Computed values

InP in F-43m, cubic, Ga substituting for In at the (111) coherent twin boundary, a rotation twin, charge 0, relative to its site in the bulk | PBEsol on rescaled r2SCAN geometries (VASP) (remark: not checked against measurements) | site energy (1.3 Å from the fault's middle towards the anion face, in hexagonal stacking) 0.016 eV | site energy (2.1 Å from the fault's middle towards the cation face, in cubic stacking) 0.000 eV
diamond-cubic Ge in Fd-3m, cubic, C–vacancy defect pair (CGe–VGe), net spin 1 μB at charge -1 and 2 μB at charge -2 | HSE06 + one-dimensional multiphonon theory (remark: the spin is unsure; depends on the cell's size; other routes probably dominate; such values missed their lab check badly, and real capture can be far faster) | direct multiphonon capture cross-section at 300 K (electron capture at charge -1) 9.7e-18 cm² | direct multiphonon capture cross-section at 150 K (electron capture at charge -1) 1.5e-19 cm² | direct multiphonon capture cross-section at 450 K (electron capture at charge -1) 4.7e-17 cm² | direct multiphonon capture coefficient at 300 K (electron capture at charge -1) 2.4e-10 cm³/s | activation energy of the capture cross-section near 300 K (electron capture at charge -1) 0.12 eV
polar orthorhombic (Pca21) HfO2 with Ce on 12.5% of the cation sites, (111) film at 0% biaxial strain, one quasi-random Hf28Ce4O64 cell, single domain, axis 1 the long one and 3 along the polarization as counted from fluorite | DFT (r2SCAN) (remark: not checked against measurements) | elastic constant C44 89 GPa | elastic constant C55 80 GPa | elastic constant C66 118 GPa
CHCHCO* → CHCHC* + O* on Rh(211) | r2SCAN+rVV10//rev-vdW-DF2 (remark: not checked against measurements; the slab's lower magnetic state isn't used) | reaction energy (each species adsorbed separately) -0.49 eV